First-principles data

- the aqueous cleavage of the Ti-N bond of Ti(OOH)(OH)2-NHTi(OH)3 (a cluster model of titanium nitride in peroxide) by F⁻, 3 further explicit waters, etchant at 1 mol/L, a path on which the metal first binds the new group: LC-ωPBE-D3(BJ)/SMD//B3LYP-D4 (remark: this method missed its lab check; includes the metal's uptake of water; the metal may hold too few waters; forms with a further bridge, which can be much lower, were left out) ΔGRC relative to isolated reactants (T = 25 °C) 5.0 kJ/mol, relative Gibbs energy of TS1 (Ti-F formation, 25 °C, separated reactants taken as zero) 32.0 kJ/mol, Gibbs free energy change from the separated reactants to the bond-intact intermediate bearing a new non-water ligand on the metal center at 25 °C -17.5 kJ/mol, ΔG_TS2 relative to the free reactants (Ti-N breaking, T = 25 °C) 5.0 kJ/mol, relative Gibbs energy of the post-reaction complex (25 °C, separated reactants as zero) -103.9 kJ/mol
- the aqueous cleavage of the Ge-N bond of GeF3-NHGe(OH)3 (a cluster model of the oxidised surface of a nitride of Ge) by OH⁻, 3 further explicit waters, etchant at 1 mol/L, associative path: ωB97M-V/SMD//B3LYP-D4 (remark: this method missed its lab check) ΔGRC relative to isolated reactants (T = 25 °C) -7.2 kJ/mol, G_rel of the 1st intermediate (adduct, T = 25 °C, referenced to separated reactants) -38.6 kJ/mol, ΔG(separated reactants → adduct Int2) at 25 °C -109.1 kJ/mol, Int3 adduct free energy vs. free reactants (25 °C) -84.7 kJ/mol, ΔG(TS4) vs. separated reactants (2 H transfers, 25 °C) -64.6 kJ/mol, ΔG(INT4) vs. separated reactants (adduct, 25 °C) -128.2 kJ/mol
- OH⁻-induced rupture of the Ge–Ge bond in the model germanium cluster GeH2(OH)-GeH3 in water with N(CH3)4⁺ present, associative mechanism, 3 additional explicit waters, preformed etchant complex at 1 mol/L: r2SCAN-D4/SMD//B3LYP-D4 (remark: this method missed its lab check) ΔGRC relative to isolated reactants (T = 25 °C) 0.9 kJ/mol, ΔG_TS1 referenced to the separate reactants (Ge–O bond making and H transfer, T = 25 °C) 31.1 kJ/mol, G_rel of the 1st intermediate (adduct, T = 25 °C, referenced to separated reactants) 23.4 kJ/mol, ΔG‡ of TS2 (Ge–Ge scission, 25 °C) measured from the separated reactants 64.4 kJ/mol, Gibbs free energy of the second intermediate (bond cleaved, new group on the central atom) relative to the separated reactants at 25 °C 47.2 kJ/mol, free energy of the H-transfer transition state TS3 relative to the isolated reactants at 25 °C 56.5 kJ/mol
- aqueous reaction in which ClO⁻ oxidizes the silicon–silicon bond of SiHF-Si on an edge of the hydrogen-capped ten-silicon cage representing the silicon (100) face, reactants plus 3 explicit H2O, etchant conc. 1 M, multistep oxidative route: ωB97M-V/C-PCM//B3LYP-D4 (remark: this method missed its lab check) ΔGRC relative to isolated reactants (T = 25 °C) 27.1 kJ/mol, relative Gibbs energy of TS1 (Si-O formation, 25 °C, separated reactants taken as zero) 36.6 kJ/mol, ΔG(INT) vs. separated reactants (adduct, 25 °C) -12.6 kJ/mol, Gibbs energy of the second transition state relative to the separated reactants (Si-O forms, Si-Si breaks and O-Cl breaks, 25 °C) 18.2 kJ/mol, relative Gibbs energy of the post-reaction complex (25 °C, separated reactants as zero) -468.4 kJ/mol
- Si–O bond cleavage by H2O in the gallium silicate cluster SiF3-OGa(OH)2(H2O) in aqueous solution, microsolvated by 3 additional waters, in pure water, associative channel: LC-ωPBE-D3(BJ)/SMD//B3LYP-D4 (remark: this method missed its lab check; includes the metal's uptake of water; the metal may hold too few waters; forms with a further bridge, which can be much lower, were left out) ΔGRC relative to isolated reactants (T = 25 °C) -17.9 kJ/mol, ΔG_TS1 referenced to the separate reactants (Si–O bond making and H transfer, T = 25 °C) 14.0 kJ/mol, G_rel of the 1st intermediate (adduct, T = 25 °C, referenced to separated reactants) -4.5 kJ/mol, free energy of the hydrogen-transfer transition state TS2 with respect to the isolated reactants at 25 °C 7.9 kJ/mol, ΔG(separated reactants → adduct Int2) at 25 °C -8.9 kJ/mol, ΔG(TS3, Si–O cleavage) vs. separated reactants at 25 °C 23.7 kJ/mol
- aqueous cleavage of the Si-O bond of Si(OH)2-O in the ring Si(OH)2O(SiH2O) (a cluster model of strained SiO2) by HF2⁻ with NH4⁺, associative mechanism, 3 additional explicit waters, preformed etchant complex at 1 mol/L: ωB97M-V/SMD//B3LYP-D4 (remark: this method missed its lab check) ΔGRC relative to isolated reactants (T = 25 °C) 13.8 kJ/mol, ΔG_TS1 referenced to the separate reactants (Si–F bond making and H transfer, T = 25 °C) 23.0 kJ/mol, ΔG(INT) vs. separated reactants (adduct, 25 °C) -22.5 kJ/mol, ΔG‡ of the second TS (Si–O scission with H transfer, 25 °C) measured from the separated reactants -18.6 kJ/mol, relative Gibbs energy of the post-reaction complex (25 °C, separated reactants as zero) -96.4 kJ/mol
- SiH(NH2)2-H + HO2⁻ reaction in water oxidizing the Si-H bond (cluster model of hydrogen-rich nitride or polysilazane), reactants plus 3 explicit H2O, etchant conc. 1 M, multistep oxidative route: LC-ωPBE-D3(BJ)/SMD//B3LYP-D4 (remark: this method missed its lab check) ΔGRC relative to isolated reactants (T = 25 °C) 16.3 kJ/mol, ΔG_TS1 referenced to the separate reactants (Si–O bond making and H transfer, T = 25 °C) 39.1 kJ/mol, G_rel of the 1st intermediate (adduct, T = 25 °C, referenced to separated reactants) 23.3 kJ/mol, free energy of the hydrogen-transfer transition state TS2 with respect to the isolated reactants at 25 °C 27.0 kJ/mol, ΔG(separated reactants → adduct Int2) at 25 °C -4.7 kJ/mol, TS3 free energy relative to infinitely separated reactants (Si–O bond-forming step with 2 H transfers, T = 25 °C) 59.5 kJ/mol
- aqueous cleavage of the Si-Si bond of Si(OH)F-Si on an edge of a ten-atom silicon cage capped with H, as on a (100) face (a cluster model of silicon), by HF2⁻ with NH4⁺, associative mechanism, 3 additional explicit waters, preformed etchant complex at 1 mol/L: r2SCAN-D4/SMD//B3LYP-D4 (remark: this method missed its lab check) ΔGRC relative to isolated reactants (T = 25 °C) 12.5 kJ/mol, Gibbs free energy of the first transition state (Si-F bond formation and 2 H transfers) relative to the separated reactants at 25 °C 31.2 kJ/mol, G_rel of the 1st intermediate (adduct, T = 25 °C, referenced to separated reactants) 12.1 kJ/mol, ΔG‡ of TS2 (Si–Si scission, 25 °C) measured from the separated reactants 44.7 kJ/mol, Gibbs free energy of the second intermediate (bond cleaved, new group on the central atom) relative to the separated reactants at 25 °C 29.5 kJ/mol, relative Gibbs energy of the post-reaction complex (25 °C, separated reactants as zero) -101.2 kJ/mol